When MgCu<sub>2</sub>F<sub>12</sub> (P-4m2, no. 115) is calculated with SevenNet-l3i5+D3(BJ) (machine-learned potential) (remark: without LO-TO splitting), the highest zone-center phonon frequency is 601 cm-1.